K2GaAlSn4 (Cc), temperature: 600, bands: hse06, carriers: holes, doping: 19 by phonons at Γ and the response to a field (r2SCAN) => static relative permittivity supplied to AMSET 21.3, effective POP energy 8 meV
ZrNbCN (P4/mmm) by r2SCAN => crystallographic density Dx 7.46 g cm⁻³, formation energy with respect to competing phases 22 meV/atom, atomization energy per atom 7.40 eV/atom, D(EF) 0.28 per eV per atom
Pt5Zn4Ga (Cmmm) by optB86b-vdW => magnetic moment 0.00 Bohr magnetons per atom
SnSb4As3 (R3m) by r2SCAN => formation energy with respect to competing phases 23 meV/atom, D(EF) 0.24 per eV per atom